Calculated properties

At the r2SCAN meta-GGA level, an O vacancy with added F near the interface of SiO2 on the polar faces of 4H-SiC (0.7 Å into the amorphous SiO2 from interface 2, the C face, (000-1), of 4H-SiC against SiO2) (remark: one site in one model; shallow levels aren't counted; its depth differs with its charge) shows an equilibrium charge state for EF = E_VBM of 4H-SiC of 0.00 e and a stable charge state at the CBM of 4H-SiC of -1 e.